Calculated properties

La3Pt2Ge2 (Immm) | PET-OMat-S (machine-learned potential) | enthalpy of formation -1.00 eV/atom
Nb$_3$Ta$_5$N$_8$ (Amm2) | rVV10 (remark: doubtful: it includes the strain energy of another functional's geometry) | enthalpy of formation -1.10 eV/atom
Ni$_2$Pt$_5$Co$_2$Pd (P2/m) | PBEsol | enthalpy of formation -0.07 eV/atom
BiIn$_3$Au$_2$Co$_{10}$ (Pmmm) | PBEsol | enthalpy of formation 0.28 eV/atom
Cu4Al3Sn3 (P3m1) | LAK (remark: doubtful: it includes the strain energy of another functional's geometry) | enthalpy of formation 0.08 eV/atom
AgLiCdSiS4 (I-4) | AM05 (remark: doubtful: it includes the strain energy of another functional's geometry) | enthalpy of formation -0.67 eV/atom
Pd$_2$SrB$_2$ (Fddd) | PBEsol | enthalpy of formation -0.25 eV/atom
BaCo2H6 (P6/mmm) | PBEsol | enthalpy of formation -0.28 eV/atom
HfSSe (P6$_3$mc) | r2SCAN+rVV10 | enthalpy of formation -1.72 eV/atom
GeP$_2$ (Pa$\bar{3}$) | PBEsol+SOC (remark: doubtful: it includes the strain energy of another functional's geometry) | enthalpy of formation 0.02 eV/atom
Cu$_4$Cd$_3$GeBi$_4$ (P$\bar{4}$3m) | PBEsol+D3(BJ) (remark: doubtful: it includes the strain energy of another functional's geometry) | enthalpy of formation 0.13 eV/atom
FeTeSe (P2/m) | SCAN+rVV10 | enthalpy of formation -0.21 eV/atom
CoRh$_2$MgC (P4/mmm) | HSE06 (remark: doubtful) | enthalpy of formation -0.35 eV/atom
C13H10N4S5 (C2) | r2SCAN+D3(BJ) | enthalpy of formation 0.10 eV/atom
In4AlP5 (I-4m2) | LDA (remark: doubtful: it includes the strain energy of another functional's geometry) | enthalpy of formation -0.28 eV/atom
Ba2BiI (P4/mmm) | WC | enthalpy of formation -1.50 eV/atom